Simulation summary

Crystal; Case; Functional; Remark; Result
F–H bond scission in adsorbed HF on Mo(321) with a F precoverage of 10.8 × 10^14 cm⁻²; surface cell area 1.11 nm²; harmonic transition-state theory on RPBE//rev-vdW-DF2; the barrier may be too high, as the path starts above the reactants' lowest state; "log10 kf(200 °C) in s⁻¹ 4.6; log10 kf(300 °C) in s⁻¹ 5.9; log10 kf(400 °C) in s⁻¹ 6.8; log10 of the reverse rate constant in s⁻¹ at 300 °C, per site at unit coverages 3.7; common logarithm of the reaction probability per surface collision from the gas phase at 300 °C, layer blocking not included -8.8"
SiCl(CH3)2* → SiClCH3* + CH3* on Ru(0001); -; harmonic transition-state theory on optB88-vdW//rev-vdW-DF2; the same calculation in rev-vdW-DF2 missed its lab check on barriers; "log10 kf(200 °C) in s⁻¹ 8.4; log10 kf(300 °C) in s⁻¹ 9.0; log10 kf(400 °C) in s⁻¹ 9.5; log10 of the reverse rate constant in s⁻¹ at 300 °C, per site at unit coverages 6.2"